Calculated properties

At the r²SCAN+rVV10 level, cubic BiAuCa shows a real relative permittivity (n² − k²) at 633 nm of 10 and an imaginary part of the dielectric function at 633 nm of 19.